Computed values

GGA-PBEsol run on magnesium cadmium telluride (MgCdTe2) [R3m], +0.75% biaxial strain in the (0001) plane ({111} of the parent cubic lattice) finished: cell parameter a = 4.613 Å, c = 22.20 Å
PBE+D3(BJ) run on SbTe [P-3m1] finished: cell parameter a = 4.295 Å, c = 23.34 Å [measured: a = 4.26, c = 23.9 Å (BiSe type)]
r²SCAN run on spinel CdCr2O4, substitutional In impurity at the Cd site, 1 of 4 replaced finished: cell parameter a = 8.654 Å, doped-site bond distance d_avg, averaged over the 4 nearest neighbours = 2.115 Å, volume change per atom = 0.588 %
GGA-PBE run on zinc-blende GaAs [F-43m], substitutional Sb impurity at the As site, 1 of 16 replaced finished: cell parameter a = 5.795 Å, doped-site bond distance d_avg, averaged over the 4 nearest neighbours = 2.631 Å, volume change per atom = 1.445 %
GGA-PBE run on magnesium zinc oxide (MgZn5O6) [P3m1], substitutional Cl impurity at the O site (site 1 of 6), 1 of 24 replaced finished: cell parameter a = 3.307 Å, c = 16.16 Å, doped-site bond distance d_avg, averaged over the 4 nearest neighbours = 2.379 Å, volume change per atom = 3.201 %
GGA-PBE run on scandium indium nitride (Sc5In2N7) [C2/m] finished: cell parameter a = 10.65 Å, b = 3.242 Å, c = 9.714 Å
GGA-PBE run on WMo intermetallic [P4/mmm] finished: cell parameter a = 3.173 Å, c = 9.526 Å, theoretical density = 14.53 g cm⁻³, mean nearest-neighbour distance = 2.746 Å, minimum distance between any two atoms = 2.743 Å
GGA-PBE run on iron antimonide (FeSb3) [Im-3] finished: cell parameter a = 9.179 Å [measured: a = 9.212 Å (skutterudite)]
PBE+D3(BJ) run on HfZrS3Se [P3m1] finished: cell parameter a = 3.643 Å, c = 11.63 Å
r²SCAN+D3(BJ) run on Hf2SSe2Te [Pm] finished: cell parameter a = 6.376 Å, b = 3.770 Å, c = 6.522 Å, theoretical density = 7.147 g cm⁻³, mean nearest-neighbour distance = 2.631 Å, angle between the a and c axes of the conventional cell = 91.19 degrees
GGA-PBEsol run on rock-salt SnTe [Fm-3m], substitutional Se impurity at the Te site, 1 of 16 replaced finished: cell parameter a = 6.272 Å, doped-site bond distance d_avg, averaged over the 6 nearest neighbours = 3.052 Å, volume change per atom = -0.931 %
r²SCAN run on pyrite-type PtSb2, substitutional Pb impurity at the Sb site, x_Pb = 12.5% finished: cell parameter a = 6.539 Å, doped-site bond distance d_avg, averaged over the 4 nearest neighbours = 2.810 Å, volume change per atom = 1.713 %
GGA-PBEsol run on Ga2AlPAs2 [Pm], N substituting for P (next to 2 Al and 2 Ga), 1 in 4 finished: cell parameter a = 6.757 Å, b = 3.892 Å, c = 9.547 Å, doped-site bond distance d_avg, averaged over the 4 nearest neighbours = 2.064 Å, volume change per atom = -4.482 %
PBE+D3(BJ) run on Ga4Te3Se [P3m1], substitutional Bi impurity at the Se site, 1 of 4 replaced finished: cell parameter a = 4.049 Å, c = 16.33 Å, doped-site bond distance d_avg, averaged over the 3 nearest neighbours = 2.698 Å, volume change per atom = 1.123 %
GGA-PBEsol run on potassium iron selenide (KFeSe2) [C2/c], substitutional Cd impurity at the Fe site, 1 of 8 replaced finished: cell parameter a = 7.206 Å, b = 11.37 Å, c = 5.572 Å, doped-site bond distance d_avg, averaged over the 4 nearest neighbours = 2.599 Å, volume change per atom = 2.575 %
PBE+D3(BJ) run on Ta12S12AsSe11 [P31m] finished: cell parameter a = 5.826 Å, c = 23.93 Å